At the WC level, Ca3Al3Si2NbO14 (P321) (remark: doubtful) shows a hole mass (harmonic mean over directions) of 3.024 m_e.

At the HSE06 level, Tl$_2$LiTiCl$_6$ (P-3m1) shows a largest spin moment on one atom of 0.862 μB.

At the HSE06 level, Zr$_4$Ga$_3$Al (Pmm2) shows a lowest optical phonon at the zone centre (negative if imaginary) of 67.81 cm⁻¹.

According to r2SCAN+D4+SOC, C$_{18}$H$_{12}$N$_4$ (P-1) has a theoretical band gap of 1.65 eV.

According to HSE12, Ti$_5$Ru$_6$Al (Immm) has a density of states within about 0.4 eV of the Fermi level of 0.203 states/eV per atom.

At the PBEsol+SOC level, NpNi$_2$Ge$_2$ (P4/mmm) (+0.5% uniaxial strain along [001]) shows a density of states within about 0.4 eV of the Fermi level of 1.589 states/eV per atom, a largest spin moment on one atom of 3.149 μB and a largest orbital moment on one atom, in size of 3.219 μB.

According to LDA, ScZrTaO$_6$ (P4$_2$nm) (at 20 GPa) has a theoretical smallest direct gap of 3.403 eV.

At the PET-OMat-S (machine-learned potential) level, MnCu$_2$Pt$_2$Pd$_4$ (Imm2) shows a lowest optical phonon at the zone centre (negative if imaginary) of 83.89 cm⁻¹.

According to r2SCAN, YSc2GaN4 (Pmmm) has a formation energy of -1.58 eV per atom.

At the PBEsol level, Ba$_2$WInO$_6$ (Fm-3m) shows a shear modulus (Hill average) of 75.41 GPa, a Young's modulus (Hill average) of 195.5 GPa, an elastic constant C11 of 275.2 GPa, an elastic constant C12 of 102.4 GPa, an elastic constant C44 of 68.86 GPa and a Poisson's ratio (Hill average) of 0.296.

According to r2SCAN, CaPdPO$_6$ (P312) (-2.4% biaxial strain in the (0001) plane) has a strain normal to the (0001) plane of 2.413 %.

According to r2SCAN, LaPdAl (C2/m) has a formation energy of -0.80 eV per atom.

At the HSE06+D3(BJ) level, Ag$_2$Te$_3$ (R-3m) shows a volume of 24.1 Å³ per atom.

According to HSE06, Sc$_8$AsP$_5$Se$_2$ (Immm) has a formation energy of -1.77 eV per atom.

At the PBEsol level, Ca$_7$As$_3$O$_2$ (I4/mmm) shows a bulk modulus of 59 GPa.

According to r2SCAN, Al5N3As2 (R3m) (on the lattice of Ga5N3As2) has a density of states within about 0.2 eV of the Fermi level of 0.113 states/eV per atom.

According to r2SCAN, Zr$_3$Ge$_4$ (Cmcm) (+2% biaxial strain in the (100) plane, other dimensions held) has a density of states within about 0.4 eV of the Fermi level of 0.408 states/eV per atom, an energy relative to the unstrained cell of 11.58 meV/atom and a mean in-plane stress, positive in tension of 4.868 GPa.

According to r2SCAN+SOC, La$_2$LiAuIn$_4$ (Amm2) has a density of states within about 0.2 eV of the Fermi level of 0.487 states/eV per atom.

According to DD-r2SCANH, NaAcFeH$_6$ (P3m1) has a theoretical smallest direct gap of 2.816 eV.

According to r2SCAN, Rh$_7$Sn$_3$ (C2/m) has a volume of 15.5 Å³ per atom.

According to PET-OMat-S (machine-learned potential), KSmSe$_2$ (R-3m) (+2% uniaxial strain along [11-20]) has an energy relative to the unstrained cell of 2.195 meV/atom and a uniaxial stress, positive in tension of 1.148 GPa.

According to rev-vdW-DF2, Ti$_2$SnSSe$_5$ (Cm) has a formation energy of -0.86 eV per atom.

According to r2SCAN+D3(BJ), C12H4Br4O2 (P21/c) (remark: without LO-TO splitting) has a highest zone-center phonon frequency of 3223 cm⁻¹.

According to HSE06, Co$_3$Fe (Pmmn) has a theoretical band gap of 0.00 eV.

At the LDA level, CuFeCl$_3$I (P1) (remark: not the ground state) shows a net magnetic moment of 0.83 μB per atom.

At the SevenNet-0 (machine-learned potential) level, HfTi2Cr2N5 (R3m) shows a volume of 9.9 Å³ per atom.

At the PBEsol level, Ca$_2$PdRh$_3$Ge$_2$P$_2$ (C2) shows a volume of 16.6 Å³ per atom.

At the r2SCAN+D3(BJ) level, As$_8$Te$_3$ (R-3m) (-1.5% biaxial strain in the (0001) plane) shows a volume of 24.0 Å³ per atom.

At the HSE06 level, La$_3$SnN$_2$ (I4/mmm) (on the lattice of La3SnO2) shows a theoretical band gap of 0.00 eV.

According to PBEsol, Sc2Y2GaSb5 (R-3m) has a density of states within about 0.2 eV of the Fermi level of 0.508 states/eV per atom.

According to PBEsol, TiTcNiAl (F-43m) has an elastic constant C44 of 98.43 GPa, a Poisson's ratio (Hill average) of 0.284, a longitudinal speed of sound in a polycrystal of 6.734 km/s, a transverse speed of sound in a polycrystal of 3.699 km/s and an elastic Debye temperature of 519.1 K.

According to MS-B86bl, AgNi$_2$AsO$_6$ (R3) (no spin) (remark: doubtful: it includes the strain energy of another functional's geometry) has an energy relative to the ferromagnetic start of 500.9 meV per Ni atom.